Calculated properties

| Compound | Functional | Remark | Result |
|---|---|---|---|
| amorphous C63B20N17 at 2.877 g/cm³ | r2SCAN+rVV10 | a learned potential made the glass | isochoric specific heat capacity from harmonic phonons at 100 K 0.0968 kJ/(kg K); isochoric specific heat capacity from harmonic phonons at 150 K 0.238 kJ/(kg K); isochoric specific heat capacity from harmonic phonons at 200 K 0.409 kJ/(kg K); isochoric specific heat capacity from harmonic phonons at 250 K 0.587 kJ/(kg K); isochoric specific heat capacity from harmonic phonons at 300 K 0.758 kJ/(kg K); isochoric specific heat capacity from harmonic phonons at 400 K 1.05 kJ/(kg K) |
| melt-quenched amorphous SiSe₉ | r2SCAN+rVV10 | a learned potential made the glass | isochoric specific heat capacity from harmonic phonons at 100 K 0.229 kJ/(kg K); isochoric specific heat capacity from harmonic phonons at 150 K 0.271 kJ/(kg K); isochoric specific heat capacity from harmonic phonons at 200 K 0.294 kJ/(kg K); isochoric specific heat capacity from harmonic phonons at 250 K 0.307 kJ/(kg K); isochoric specific heat capacity from harmonic phonons at 300 K 0.316 kJ/(kg K); isochoric specific heat capacity from harmonic phonons at 400 K 0.325 kJ/(kg K) |
| melt-quenched amorphous Sn–Ga–In–Zn–O (22.1 at.% Sn, 6.5 at.% Ga, 4.3 at.% In, 3.3 at.% Zn and 63.8 at.% O) | r2SCAN+rVV10 | a learned potential made the glass | isochoric specific heat capacity from harmonic phonons at 500 K 0.463 kJ/(kg K); isochoric specific heat capacity from harmonic phonons at 600 K 0.478 kJ/(kg K) |
| melt-quenched amorphous Ti–Ta–O (17.1 at.% Ti, 14 at.% Ta and 69 at.% O) | r2SCAN+rVV10 | a learned potential made the glass | isochoric specific heat capacity from harmonic phonons at 100 K 0.161 kJ/(kg K); isochoric specific heat capacity from harmonic phonons at 150 K 0.248 kJ/(kg K); isochoric specific heat capacity from harmonic phonons at 200 K 0.317 kJ/(kg K); isochoric specific heat capacity from harmonic phonons at 250 K 0.370 kJ/(kg K); isochoric specific heat capacity from harmonic phonons at 300 K 0.409 kJ/(kg K); isochoric specific heat capacity from harmonic phonons at 400 K 0.461 kJ/(kg K) |
| melt-quenched amorphous Si–Y–O–N (32.7 at.% Si, 9.2 at.% Y, 15.7 at.% O and 42.4 at.% N) | r2SCAN+rVV10 | a learned potential made the glass | isochoric specific heat capacity from harmonic phonons at 500 K 0.771 kJ/(kg K); isochoric specific heat capacity from harmonic phonons at 600 K 0.820 kJ/(kg K) |
| amorphous As34Te66 | r2SCAN+rVV10 | a learned potential made the glass | isochoric specific heat capacity from harmonic phonons at 500 K 0.225 kJ/(kg K); isochoric specific heat capacity from harmonic phonons at 600 K 0.226 kJ/(kg K) |
| melt-quenched amorphous Ta–La–O (20.1 at.% Ta, 11.8 at.% La and 68.1 at.% O) | r2SCAN+rVV10 | a learned potential made the glass | isochoric specific heat capacity from harmonic phonons at 100 K 0.139 kJ/(kg K); isochoric specific heat capacity from harmonic phonons at 150 K 0.198 kJ/(kg K); isochoric specific heat capacity from harmonic phonons at 200 K 0.242 kJ/(kg K); isochoric specific heat capacity from harmonic phonons at 250 K 0.275 kJ/(kg K); isochoric specific heat capacity from harmonic phonons at 300 K 0.300 kJ/(kg K); isochoric specific heat capacity from harmonic phonons at 400 K 0.332 kJ/(kg K) |
| melt-quenched amorphous La–Zr–Te–O (19.4 at.% La, 14.6 at.% Zr, 2.6 at.% Te and 63.4 at.% O) | r2SCAN+rVV10 | a learned potential made the glass | isochoric specific heat capacity from harmonic phonons at 100 K 0.176 kJ/(kg K); isochoric specific heat capacity from harmonic phonons at 150 K 0.255 kJ/(kg K); isochoric specific heat capacity from harmonic phonons at 200 K 0.311 kJ/(kg K); isochoric specific heat capacity from harmonic phonons at 250 K 0.350 kJ/(kg K); isochoric specific heat capacity from harmonic phonons at 300 K 0.377 kJ/(kg K); isochoric specific heat capacity from harmonic phonons at 400 K 0.410 kJ/(kg K) |
| a-CoTiB (atomic ratio Co:Ti:B = 75:14:11) | r2SCAN | a learned potential made the glass | isochoric specific heat capacity from harmonic phonons at 500 K 0.457 kJ/(kg K); isochoric specific heat capacity from harmonic phonons at 600 K 0.463 kJ/(kg K) |
| melt-quenched amorphous SnGeS (atomic ratio Sn:Ge:S = 14:32:54) | r2SCAN+rVV10 | a learned potential made the glass | isochoric specific heat capacity from harmonic phonons at 500 K 0.423 kJ/(kg K); isochoric specific heat capacity from harmonic phonons at 600 K 0.427 kJ/(kg K) |
| melt-quenched amorphous Al–Mg–Hf–O (29 at.% Al, 10 at.% Mg, 2.5 at.% Hf and 58.5 at.% O) | r2SCAN+rVV10 | a learned potential made the glass | isochoric specific heat capacity from harmonic phonons at 100 K 0.211 kJ/(kg K); isochoric specific heat capacity from harmonic phonons at 150 K 0.365 kJ/(kg K); isochoric specific heat capacity from harmonic phonons at 200 K 0.500 kJ/(kg K); isochoric specific heat capacity from harmonic phonons at 250 K 0.608 kJ/(kg K); isochoric specific heat capacity from harmonic phonons at 300 K 0.693 kJ/(kg K); isochoric specific heat capacity from harmonic phonons at 400 K 0.808 kJ/(kg K) |
| melt-quenched amorphous Hf–Si–Al–Y–O (15.5 at.% Hf, 11.7 at.% Si, 3.8 at.% Al, 3.5 at.% Y and 65.5 at.% O) | r2SCAN+rVV10 | a learned potential made the glass | isochoric specific heat capacity from harmonic phonons at 100 K 0.150 kJ/(kg K); isochoric specific heat capacity from harmonic phonons at 150 K 0.227 kJ/(kg K); isochoric specific heat capacity from harmonic phonons at 200 K 0.290 kJ/(kg K); isochoric specific heat capacity from harmonic phonons at 250 K 0.339 kJ/(kg K); isochoric specific heat capacity from harmonic phonons at 300 K 0.378 kJ/(kg K); isochoric specific heat capacity from harmonic phonons at 400 K 0.431 kJ/(kg K) |
| melt-quenched amorphous In–Si–Sn–O (28.1 at.% In, 6.8 at.% Si, 3 at.% Sn and 62 at.% O) | r2SCAN+rVV10 | a learned potential made the glass | isochoric specific heat capacity from harmonic phonons at 500 K 0.462 kJ/(kg K); isochoric specific heat capacity from harmonic phonons at 600 K 0.478 kJ/(kg K) |
| amorphous Hf62Sr38 oxynitride with 20% N | r2SCAN+rVV10 | a learned potential made the glass | isochoric specific heat capacity from harmonic phonons at 100 K 0.141 kJ/(kg K); isochoric specific heat capacity from harmonic phonons at 150 K 0.198 kJ/(kg K); isochoric specific heat capacity from harmonic phonons at 200 K 0.241 kJ/(kg K); isochoric specific heat capacity from harmonic phonons at 250 K 0.271 kJ/(kg K); isochoric specific heat capacity from harmonic phonons at 300 K 0.293 kJ/(kg K); isochoric specific heat capacity from harmonic phonons at 400 K 0.321 kJ/(kg K) |
| melt-quenched amorphous Hf–Si–Al–O (15.2 at.% Hf, 12.1 at.% Si, 7.3 at.% Al and 65.5 at.% O) | r2SCAN+rVV10 | a learned potential made the glass | isochoric specific heat capacity from harmonic phonons at 100 K 0.149 kJ/(kg K); isochoric specific heat capacity from harmonic phonons at 150 K 0.230 kJ/(kg K); isochoric specific heat capacity from harmonic phonons at 200 K 0.297 kJ/(kg K); isochoric specific heat capacity from harmonic phonons at 250 K 0.351 kJ/(kg K); isochoric specific heat capacity from harmonic phonons at 300 K 0.393 kJ/(kg K); isochoric specific heat capacity from harmonic phonons at 400 K 0.453 kJ/(kg K) |
| a-MoWNiCo (atomic ratio Mo:W:Ni:Co = 52:25:14:9) | r2SCAN | a learned potential made the glass; some cells are partly ordered | isochoric specific heat capacity from harmonic phonons at 100 K 0.146 kJ/(kg K); isochoric specific heat capacity from harmonic phonons at 150 K 0.183 kJ/(kg K); isochoric specific heat capacity from harmonic phonons at 200 K 0.200 kJ/(kg K); isochoric specific heat capacity from harmonic phonons at 250 K 0.209 kJ/(kg K); isochoric specific heat capacity from harmonic phonons at 300 K 0.214 kJ/(kg K); isochoric specific heat capacity from harmonic phonons at 400 K 0.220 kJ/(kg K) |
| melt-quenched amorphous Al–Si–P–O (18.2 at.% Al, 13.2 at.% Si, 4.3 at.% P and 64.3 at.% O) | r2SCAN+rVV10 | a learned potential made the glass | isochoric specific heat capacity from harmonic phonons at 100 K 0.257 kJ/(kg K); isochoric specific heat capacity from harmonic phonons at 150 K 0.415 kJ/(kg K); isochoric specific heat capacity from harmonic phonons at 200 K 0.550 kJ/(kg K); isochoric specific heat capacity from harmonic phonons at 250 K 0.663 kJ/(kg K); isochoric specific heat capacity from harmonic phonons at 300 K 0.756 kJ/(kg K); isochoric specific heat capacity from harmonic phonons at 400 K 0.894 kJ/(kg K) |
| melt-quenched amorphous PSeS (atomic ratio P:Se:S = 11:62:27) | r2SCAN+rVV10 | a learned potential made the glass | isochoric specific heat capacity from harmonic phonons at 500 K 0.395 kJ/(kg K); isochoric specific heat capacity from harmonic phonons at 600 K 0.399 kJ/(kg K) |
| melt-quenched amorphous Si–Al–B–O–N (26.8 at.% Si, 12.4 at.% Al, 2.1 at.% B, 25.9 at.% O and 32.9 at.% N) | r2SCAN+rVV10 | a learned potential made the glass | isochoric specific heat capacity from harmonic phonons at 500 K 0.984 kJ/(kg K); isochoric specific heat capacity from harmonic phonons at 600 K 1.05 kJ/(kg K) |
| melt-quenched amorphous Al–Sr–O (31.6 at.% Al, 10.5 at.% Sr and 57.9 at.% O) | r2SCAN+rVV10 | a learned potential made the glass | isochoric specific heat capacity from harmonic phonons at 500 K 0.787 kJ/(kg K); isochoric specific heat capacity from harmonic phonons at 600 K 0.823 kJ/(kg K) |
| melt-quenched amorphous Al–Mg–Si–O (32.7 at.% Al, 6.1 at.% Mg, 2 at.% Si and 59.2 at.% O) | r2SCAN+rVV10 | a learned potential made the glass | isochoric specific heat capacity from harmonic phonons at 100 K 0.233 kJ/(kg K); isochoric specific heat capacity from harmonic phonons at 150 K 0.410 kJ/(kg K); isochoric specific heat capacity from harmonic phonons at 200 K 0.566 kJ/(kg K); isochoric specific heat capacity from harmonic phonons at 250 K 0.695 kJ/(kg K); isochoric specific heat capacity from harmonic phonons at 300 K 0.796 kJ/(kg K); isochoric specific heat capacity from harmonic phonons at 400 K 0.936 kJ/(kg K) |
| melt-quenched amorphous Zn–In–Sn–Ga–O (19.6 at.% Zn, 11.1 at.% In, 6.4 at.% Sn, 5.5 at.% Ga and 57.4 at.% O) | r2SCAN+rVV10 | a learned potential made the glass | isochoric specific heat capacity from harmonic phonons at 500 K 0.490 kJ/(kg K); isochoric specific heat capacity from harmonic phonons at 600 K 0.504 kJ/(kg K) |
| melt-quenched amorphous GeSbSe (atomic ratio Ge:Sb:Se = 14:23:63) | r2SCAN+rVV10 | a learned potential made the glass | isochoric specific heat capacity from harmonic phonons at 100 K 0.204 kJ/(kg K); isochoric specific heat capacity from harmonic phonons at 150 K 0.240 kJ/(kg K); isochoric specific heat capacity from harmonic phonons at 200 K 0.257 kJ/(kg K); isochoric specific heat capacity from harmonic phonons at 250 K 0.266 kJ/(kg K); isochoric specific heat capacity from harmonic phonons at 300 K 0.271 kJ/(kg K); isochoric specific heat capacity from harmonic phonons at 400 K 0.276 kJ/(kg K) |
| melt-quenched amorphous In–Zn–O (24.2 at.% In, 19.8 at.% Zn and 56 at.% O) | r2SCAN+rVV10 | a learned potential made the glass | isochoric specific heat capacity from harmonic phonons at 500 K 0.461 kJ/(kg K); isochoric specific heat capacity from harmonic phonons at 600 K 0.473 kJ/(kg K) |